DFT results

compound	space group	system	method	remark	result
P2Te2O9	Cc	interstitial O	r2SCAN with HSE06 band edges	-	charge-state transition level (0/+) referenced to the VBM 0.84 eV; charge-state transition level (0/+) under the CBM 4.23 eV; charge-state transition level (2-/0) referenced to the VBM 2.73 eV; charge-state transition level (2-/0) under the CBM 2.35 eV
Li₄P₂Sr	#166	antisite Sr on the Li sublattice (Sr_{Li}), Wyckoff site 6c, atomic coordinates 0, 0, 0.43	HSE	-	charge-state transition level (0/+) referenced to the VBM 1.62 eV; charge-state transition level (0/+) under the CBM 0.03 eV
O₂ScSeY	#11	substitutional Zr on the Y site (Zr_{Y})	HSE	further charges may be stable	charge-state transition level (0/+) referenced to the VBM 2.81 eV; charge-state transition level (0/+) under the CBM 0.44 eV
Lu₃O₆Sc	#148	substitutional Zr on the Lu site (Zr_{Lu})	DD-RSH-CAM	-	charge-state transition level (3-/2-) referenced to the VBM 7.28 eV; charge-state transition level (3-/2-) under the CBM 0.03 eV